Simulation summary

1. NbSi2 (space group P6_222), Ga_i diffusion: r²SCAN transition-state gallium magnetic moment 0 μ_B, transition-state relaxation volume 19.4 Å3, d_min(Ga-Si) at the TS 2.27 Å, d_min(Ga-Nb) at the TS 2.53 Å